Compound & Case & Method & Remark & In 3d core-level shift (CLS) from the mean In binding energy in the pristine film [eV] \\
\hline
amorphous InGaZnO4 of low density (5.24 g/cm³) & In atom (with a share of the trapped electrons; neighbours O at 2.10, 2.25, 2.26 and 2.30 Å; nearest metal In at 2.74 Å; 1.98 Å from the defect) at an O vacancy holding one H (charge -1; as H on metal; the missing O was bonded to 2 In and 1 Ga; nearest metals In at 1.6 Å, In at 2.0 Å, In at 2.9 Å, In at 3.5 Å and Ga at 3.5 Å) & r²SCAN ΔSCF & not checked against measurements; a learned potential made the glass; metals trap two of the electrons, and in HSE06 such forms are almost never as stable as charge +1; without the cell's charged background, about 0.2 eV higher per unit of positive charge & -0.09 \\